crystal, case, method, remark, result
clean W(110) surface, "reaction [C7H5O]* + Hf(NMe2)4 → NMe2* + [C7H5O]Hf(NMe2)3* (Hf(NMe2)4 = tetrakis(dimethylamido)hafnium) at a full inhibitor layer of benzaldehyde (bound by benzaldehyde → C7H5O* + ½ H2; 2.0 per nm²), in-plane cell area 1.48 nm²", r2SCAN+rVV10, an unconfirmed saddle, length of the reacting Hf–O bond in the transition-state structure 2.26 Å; length of the reacting Hf–N bond in the transition-state structure 2.29 Å; length of the reacting N–W bond in the transition-state structure 2.95 Å
amorphous SiO2 with 4.1 OH per nm², "reaction [C2H3O2]* + Hf(NO3)4 → NO3* + [C2H3O2]Hf(NO3)3 at a full inhibitor layer of acetic acid (bound by AcOH + OH* → C2H3O2* + H2O; 3.4 per nm²), 1.45 nm² cell", r2SCAN+rVV10, an unconfirmed saddle; one patch of a glass that a learned potential made; the slab has a lower form, "shortest reacting Hf–O bond distance in the transition-state structure, of 3 2.27 Å; d(Hf–O)_TS, longest of 3 reacting pairs 3.21 Å; TS O···Si distance, shorter reacting contact 1.88 Å; longer reacting O-Si distance at the transition state 1.96 Å"
clean Ru(0001) surface, "reaction Hf(OtBu)4 → Hf(OtBu)3* + OtBu* (Hf(OtBu)4 = tetrakis(tert-butoxo)hafnium) at a full inhibitor layer of pyridine (bound by pyridine → pyridine*; 2.5 per nm²), in-plane cell area 1.57 nm²", r2SCAN+rVV10, "the inhibitors move aside, over an unknown barrier", length of the reacting Hf–O bond in the transition-state structure 3.08 Å; length of the reacting O–Ru bond in the transition-state structure 2.36 Å
amorphous Al2O3 with 7.2 OH per nm², "reaction [C5H7O2]* + Hf(NMe2)4 → NMe2* + [C5H7O2]Hf(NMe2)3* (Hf(NMe2)4 = tetrakis(dimethylamido)hafnium) at a full inhibitor layer of acetylacetone (enol) (bound by Hacac + OH* → C5H7O2* + H2O; 3.6 per nm²), less one molecule per cell,, 1.11 nm² cell", r2SCAN+rVV10, an unconfirmed saddle; one patch of a glass that a learned potential made; the slab has a lower form, length of the reacting Hf–O bond in the transition-state structure 3.31 Å; length of the reacting N–Al bond in the transition-state structure 2.72 Å; length of the reacting Hf–N bond in the transition-state structure 2.14 Å; length of the reacting O–Al bond in the transition-state structure 1.93 Å